{"formula": "hydroxylated cubic bixbyite In2O3(111) (3.4 bridging OH/nm²)", "case": "surface O atom (bonded to H and In, and to Ga of the adsorbate; 0.7 Å above the adsorbate-free surface's top heavy atom) beside the adsorbed product of the step O-H* + GaMe3 → O-GaMe2* + CH4, coverage 0.56 per nm²", "xc": "r2SCAN+rVV10", "remark": "the product may have lower forms", "bond length O-H [Å]": 0.96, "bond length O-In [Å]": 2.18, "bond length O-Ga (to the adsorbate) [Å]": 1.98}
{"formula": "hydroxylated monoclinic ZrO2(001) surface (7.5 bridging OH/nm²)", "case": "surface O atom (bonded to H and 2 Zr, and to Hf of the adsorbate; 0.2 Å above the adsorbate-free surface's top heavy atom) beside the adsorbed product of the step O-Hf(NMe2)3* + H2O → O-Hf(NMe2)2(OH)* + HNMe2 (earlier: Hf(NMe2)4 binds at O-H and loses NMe2 as HNMe2), coverage 0.93 per nm²", "xc": "r2SCAN+rVV10", "remark": "the product may have lower forms", "bond length O-H [Å]": 0.96, "shortest bond length O-Zr [Å]": 2.20, "longest bond length O-Zr [Å]": 2.50, "bond length O-Hf (to the adsorbate) [Å]": 2.18}
{"formula": "α-quartz SiO2(10-10) with 7.6 vicinal silanols per nm²", "case": "surface O atom (bonded to H and Si, and to Hf of the adsorbate; donating an H bond to O; level with the adsorbate-free surface's top heavy atom) beside intact adsorbed HfCl4, coverage 0.76 per nm²", "xc": "r2SCAN+rVV10", "bond length O-H [Å]": 1.01, "bond length O-Si [Å]": 1.65, "bond length O-Hf (to the adsorbate) [Å]": 2.29, "hydrogen-bond length from H to its acceptor (donated to O) [Å]": 1.55}
{"formula": "AlN(0001), with OH on three in four of the top Al atoms and H2O on the rest", "case": "surface O atom (bonded to H and Al; accepting an H bond from O; level with the adsorbate-free surface's top heavy atom) beside intact adsorbed AlCl3, coverage 1.00 per nm²", "xc": "r2SCAN+rVV10", "remark": "the slab has an unscreened polarization field; the surface is metastable, as it has a lower form; a bond of the surface opens", "bond length O-H [Å]": 0.96, "bond length O-Al [Å]": 1.75, "hydrogen-bond length from H to its acceptor (accepted from O) [Å]": 1.58}